DFT results

DD-r2SCANH run on Pb4CdSTe4 [R-3m], +0.8% biaxial strain in the (0001) plane finished: calculated energy gap = 0.95 eV
DD-r2SCANH+SOC run on NbAlCa2O6 [I4/m] finished: calculated energy gap = 5.88 eV
hybrid DFT (HSE06) run on Rh2TiHfAs2 [P-4m2] finished: calculated energy gap = 1.65 eV
DD-RSH-CAM+SOC run on IrSbP [P2_1/c], (001) biaxial strain, ε = -3% finished: calculated energy gap = 0.97 eV
TASK run on Al3InAs2Sb2 [R3m], P = 1.5 GPa finished: calculated energy gap = 1.63 eV
HSEsol run on Y2Rh2Cu [Immm] finished: calculated energy gap = 0.00 eV
DFT (r2SCAN) run on ScAu2F5 [Immm], P = 6 GPa finished: calculated energy gap = 0.26 eV
hybrid DFT (HSE06) run on calcite-type ZnCO3, P = 1.5 GPa finished: calculated energy gap = 5.86 eV
DFT (r2SCAN) run on IrAgS2 [R-3m] finished: calculated energy gap = 1.06 eV
PBEsol+DMFT run on InPd3 [Pmm2] finished: calculated energy gap = 0.00 eV
LC-ωPBE run on NbLaBa2O6 [C2/m], -1% uniaxial strain parallel to [100] finished: calculated energy gap = 10.09 eV
DFT (r2SCAN) run on VSr3PO8 [R3m], P = 5 GPa finished: calculated energy gap = 4.35 eV
r2SCAN+D3(BJ) run on TiSTe [P-6m2], P = 6 GPa finished: calculated energy gap = 0.00 eV
HSE06+D3(BJ) run on AgAuBr2Cl2 [P-1] finished: calculated energy gap = 1.56 eV
hybrid DFT (HSE06) run on Ga2Cu2Se2TeS [C2] finished: calculated energy gap = 1.47 eV
N12-SX run on MgCa2NP [P4/mmm] finished: calculated energy gap = 0.32 eV